With r²SCAN, we obtain for N-site O in β-N4Si3 (on the N site with 3 Si neighbours at a mean 1.74 Å, net spin 1 μB at charge -2 and 0 μB at charge -3, in a metastable form at charge -2) (remark: it has rearranged away from the named sites; one charge is never the lowest (negative U); this method missed its lab check) a (3-/2-) thermodynamic transition level above the valence band edge of 3.07 eV and a (3-/2-) thermodynamic transition level below the conduction band edge of 1.92 eV. With G0W0@r²SCAN + r²SCAN relaxation energies, we obtain for an Ar interstitial defect in ferroelectric orthorhombic O2Zr (remark: the carriers may be the host's own; a lower state may be missing; a charge may not be stable; the host's gap may be too narrow; the carriers probably lie mostly on the host's atoms; not converged with the cell's size; not checked against measurements) a (-/0) thermodynamic transition level above the valence band edge of 4.86 eV and a (2-/-) thermodynamic transition level above the valence band edge of 4.79 eV. Experimentally, BN (h-BN, P63/mmc) has a defect level below the conduction band of 0.6 eV (for O, donor, O on N site). Calculations on N-site O in BN in F-43m (net spin 0 μB at charge +1 and 1 μB at charge 0) with DD-r²SCAN (remark: one charge is never the lowest (negative U)) yield a (0/+) thermodynamic transition level above the valence band edge of 5.88 eV and a (0/+) thermodynamic transition level below the conduction band edge of 0.80 eV. With DD-r²SCAN, we obtain for Si-site Cd in low quartz (O2Si) (net spin 1 μB at charge +1 and 0 μB at charge 0) (remark: it has rearranged away from the named sites; the same atoms are lower as another defect) a (0/+) thermodynamic transition level above the valence band edge of 3.22 eV and a (0/+) thermodynamic transition level below the conduction band edge of 7.36 eV.